DFT results

DFT (r2SCAN) predicts that orthorhombic LaHf₂N₄ (space group Pnma) has a modulus of elasticity in shear of 91 GPa and an elastic modulus of 235 GPa.
r²SCAN+U+rVV10 predicts that cubic SnMoO₄ (space group P2₁3) has a modulus of elasticity in shear of 22 GPa and an elastic modulus of 53 GPa.
r²SCAN+rVV10 gives trigonal Tl₂Ca(CN₂)₂ (space group P-3m1) a modulus of elasticity in shear of 11 GPa and an elastic modulus of 29 GPa.
r²SCAN+U gives triclinic CaY₈Mn₇O₂₄ (space group P-1) a modulus of elasticity in shear of 72 GPa and an elastic modulus of 189 GPa.
r²SCAN+rVV10 predicts that RhBi3 (space group Im-3) has a modulus of elasticity in shear of 41 GPa and an elastic modulus of 106 GPa.
DFT (PBEsol) gives hexagonal Zr₃Ta₂Ga₃C (space group P6₃/mcm) a modulus of elasticity in shear of 102 GPa and an elastic modulus of 251 GPa.
DFT (r2SCAN) gives tetragonal FeCo₄ZnSi₂ (space group P4/mmm) a modulus of elasticity in shear of 109 GPa and an elastic modulus of 283 GPa.
DFT (PBEsol) gives rhombohedral Zr₅Cd₄SnB₈ (space group R3m) a modulus of elasticity in shear of 87 GPa and an elastic modulus of 216 GPa.
DFT (r2SCAN) gives Co12Ir23Zn13 (space group P3m1) a modulus of elasticity in shear of 121 GPa and an elastic modulus of 313 GPa.
DFT (r2SCAN) predicts that Li4TlBiO6 (space group P2/c) has a modulus of elasticity in shear of 24 GPa and an elastic modulus of 67 GPa.
r²SCAN+D4 gives monoclinic Y₃SiTe₆ (space group C2/m) a modulus of elasticity in shear of 12 GPa and an elastic modulus of 29 GPa.
r²SCAN+rVV10 gives tetragonal hafnium silicon selenide (space group P4/nmm) a modulus of elasticity in shear of 72 GPa and an elastic modulus of 178 GPa.